Q: What does PBEsol ΔSCF on r²SCAN geometries give for a carbon substitutional on oxygen adjacent to a missing oxygen atom (CO–VO) in monoclinic zirconium dioxide (charge -2, on the O site with 4 Zr at 2.15 to 2.27 Å, atom: Zr with 5 O at 2.09 to 2.26 Å and 1 C at 2.14 Å, 2.1 Å from the defect) (remark: such values missed their lab check, which had only other elements)?
A: The Zr 3d core-level shift relative to the perfect crystal is -1.93 eV.

Q: What does PBEsol ΔSCF on HSE06 geometries give for a Zr atom (bonded to 7 O at 2.00 to 2.61 Å; 5.8 Å into the amorphous ZrO2 from the interface) in a stack of amorphous ZrO2/amorphous SiO2 heterostructure (remark: atoms' shifts narrowly missed their lab check; one small model of the interface)?
A: The Zr 3d core-electron binding energy shift (ΔCEBE), with the a-ZrO2 interior average set to zero is 0.24 eV, the initial-state contribution to the Zr 3d core-level shift relative to the mean line inside the amorphous ZrO2 is 0.29 eV and the screening contribution to the Zr 3d binding energy shift relative to the average in the amorphous ZrO2 interior is -0.05 eV.

Q: What does HSE06 ΔSCF give for a Zr atom (bonded to 7 O at 2.04 to 2.25 Å; 6.3 Å into the orthorhombic Hf0.5Zr0.5O2 from the interface) in a stack of orthorhombic Hf0.5Zr0.5O2(100) on amorphous SiO2 (remark: atoms' shifts narrowly missed their lab check; one small model of the interface; the alloy is an ordered stand-in)?
A: The Zr 3d core-level shift relative to the mean binding energy inside orthorhombic Hf0.5Zr0.5O2 is -0.01 eV.

Q: What does r²SCAN ΔSCF give for an aluminum substitutional on hafnium adjacent to a hydrogen interstitial (Al_Hf–H_i) in ordered Hf0.5Zr0.5O2 (Pc) (polar orthorhombic phase, Hf and Zr in alternate (001) planes, charge -2, atom: Zr with 1 H at 1.97 Å and 7 O at 2.04 to 2.39 Å, 2.0 Å from the defect) (remark: such values missed their lab check, which had only other elements)?
A: The Zr 3d core-level shift relative to the perfect crystal is -0.61 eV, the initial-state term of ΔE_B(Zr 3d) (defective minus perfect crystal) is -0.43 eV and the screening contribution to the Zr 3d binding-energy shift with respect to the pristine crystal is -0.18 eV.